monoclinic MgO6SrWY [Cm, No. 8] | HSE06 | bulk elastic modulus 154 GPa
tetragonal MoNbTaW [I4/mmm, No. 139], -1.5% isotropic strain within the (001) plane | PBEsol | density of electronic states g(E) within roughly 0.2 eV on either side of the Fermi level 0.581 states/eV per atom | elastic strain energy 10.58 meV atom⁻¹ | average in-plane stress (tensile positive) -6.786 GPa
Zr6GaSi [P-6m2] | LDA | density of electronic states g(E) within roughly 0.2 eV on either side of the Fermi level 0.655 states/eV per atom
tetragonal Ag2AlBSe4 [I-4, No. 82] | PBEsol | modulus of rigidity (Hill average) 17.71 GPa | E_Hill 49.10 GPa | second-order elastic constant C11 95.87 GPa | second-order elastic constant C12 62.89 GPa | second-order elastic constant C13 61.73 GPa
triclinic CuK4P2S8 [P-1, No. 2] | PBEsol+SOC | largest atomic spin magnetic moment 0.330 Bohr magnetons | largest single-atom μ_orb (magnitude) 0.021 Bohr magnetons
orthorhombic CdCu4O6Zn [Pmm2, No. 25] | LDA | density of electronic states g(E) within roughly 0.4 eV on either side of the Fermi level 0.326 states/eV per atom
LiSrP [R-3m] | GW (G₀W₀@r2SCAN) | calculated electronic band gap 2.29 eV
trigonal Cd2MgSSe2 [P3m1, No. 156] | r2SCAN | calculated electronic band gap 0.72 eV
tetragonal NaNbO4Rb2 [I-42m, No. 121] | HSE06 | calculated electronic band gap 4.67 eV
cubic BiK2O6Ru [Fm-3m, No. 225] | r2SCAN (remark: doubtful) | magnetic moment 0.11 μ_B/atom
monoclinic B3Ca5FO9 [Cm, No. 8], at a pressure of 4 GPa | LAK | calculated electronic band gap 5.06 eV
cubic Ag5Sc [F-43m, No. 216] | SevenNet-0 (machine-learned potential) (remark: without LO-TO splitting) | top zone-centre optical mode 287 cm-1